Calculated properties

YTaO4 [P21], (100) surface, 15.5 Å film by PBE → electron affinity 3.7 eV
In$_{2}$TeSe [P3m1] by SCAN (remark: doubtful: it includes the strain energy of another functional's geometry) → formation enthalpy -0.5 eV per atom
Co$_{4}$AlSiO$_{8}$ [F$\bar{4}$3m] by PBE → average volume per atom 10 Å³ per atom
WMoS2Te2 [Cm] by SCAN → theoretical band gap E$_{g}$ 1.0 eV
potassium silver oxide KAgO [I4/mmm], Mn-for-Ag substitution, 1 in 12 by PBEsol → M$_{tot}$ per cell 4 Bohr magnetons
NaNCO [R3m], (11-20) surface, 8.6 Å film by HSE06@PBE → theoretical smallest direct gap 5.871 eV
Ru, (0001) film, about 9 Å thick, with Fe for the outermost Ru by PBE → E$_{vac}$ − E$_{F}$ 4.4 eV
Sn$_{2}$SiGe$_{3}$N$_{8}$ [Pm] by PBEsol → static dielectric constant κ 13
lithium strontium lead nitride Li$_{2}$SrPbN$_{2}$ [Fmmm] by PBE (remark: doubtful: the cell and its end members may not have kept one structure) → enthalpy of mixing ΔH$_{mix}$ from the P42/mmc end members LiSrN and LiPbN -19.82 meV atom⁻¹
Al2PAs [P3m1], neutral As vacancy (site 3 of 3), 48-atom cell by HSE06 (remark: doubtful) → M$_{tot}$ per cell 0.500 Bohr magnetons, highest spin magnetic moment among all atomic sites 0.039 Bohr magnetons
Re-Fe compound ReFe$_{3}$ [P6$_{3}$/mmc] by rVV10 → N(E) within ~0.4 eV of E$_{F}$ 1.062 states/eV per atom
SiC(010) slab [Cm], 7.0 Å film by PET-MAD-S 1.6 (machine-learned potential) → E$_{surf}$ 1.3 J m-2 [experiment: SiC (phase not stated): mean surface energy 2.8 J/m² (ceramic)]